[r2SCAN+rVV10, harmonic] Sr2AuBi (Fm-3m): minimum optical phonon frequency at q = 0 (r2SCAN, imaginary given as negative) = 41 cm⁻¹, highest Γ-point phonon frequency without LO-TO splitting (r2SCAN) = 119 cm⁻¹, lowest r2SCAN phonon frequency at zone-boundary points q = G/2 (negative if imaginary) = 31 cm⁻¹, largest imaginary phonon frequency (r2SCAN, given as negative, 0 if none) = 0 cm⁻¹, maximum phonon frequency (r2SCAN) = 151 cm⁻¹, mean phonon wavenumber at the r²SCAN level = 76 cm⁻¹
[r2SCAN, harmonic] α-BaSn(PO4)2: minimum optical phonon frequency at q = 0 (r2SCAN, imaginary given as negative) = 55 cm⁻¹, highest Γ-point phonon frequency without LO-TO splitting (r2SCAN) = 1187 cm⁻¹, lowest r2SCAN phonon frequency at zone-boundary points q = G/2 (negative if imaginary) = -8 cm⁻¹, maximum phonon frequency (r2SCAN) = 1201 cm⁻¹
[r2SCAN, harmonic] NiRh2Zn3 (P-3m1): minimum optical phonon frequency at q = 0 (r2SCAN, imaginary given as negative) = 68 cm⁻¹, highest Γ-point phonon frequency without LO-TO splitting (r2SCAN) = 250 cm⁻¹, lowest r2SCAN phonon frequency at zone-boundary points q = G/2 (negative if imaginary) = 37 cm⁻¹, largest imaginary phonon frequency (r2SCAN, given as negative, 0 if none) = 0 cm⁻¹, maximum phonon frequency (r2SCAN) = 267 cm⁻¹, mean phonon wavenumber at the r²SCAN level = 175 cm⁻¹
[r2SCAN+rVV10, harmonic] La3ZnSi2 (Cmcm), element: Zn: minimum optical phonon frequency at q = 0 (r2SCAN, imaginary given as negative) = 56 cm⁻¹, highest Γ-point phonon frequency without LO-TO splitting (r2SCAN) = 345 cm⁻¹, lowest r2SCAN phonon frequency at zone-boundary points q = G/2 (negative if imaginary) = 30 cm⁻¹, largest imaginary phonon frequency (r2SCAN, given as negative, 0 if none) = 0 cm⁻¹, maximum phonon frequency (r2SCAN) = 345 cm⁻¹, mean phonon wavenumber at the r²SCAN level = 149 cm⁻¹